DFT results

| Compound | Case | Functional | Remark | Electronic dielectric constant along a | High-frequency dielectric constant along b | High-frequency relative permittivity parallel to the c axis |
|---|---|---|---|---|---|---|
| perovskite SrTiO3 with 5 Zr for Ti in 8 formula units | one quasi-random cell, stress-free, space group P1, pseudocubic axes a ≤ b ≤ c | DFT-PBEsol | the same calculation in PBEsol on the r2SCAN+rVV10 structure missed its lab check | 5.00 | 5.13 | 5.01 |
| perovskite BaTiO3 with 2 Ta substituting for Ti and 1 Ba vacancy per 8 formula units | lowest-energy config. found, stress = 0, SG Cm, pseudocubic a ≤ b ≤ c | DFT (LDA) | the same calculation in PBEsol on the r2SCAN+rVV10 structure missed its lab check | 6.06 | 6.06 | 5.89 |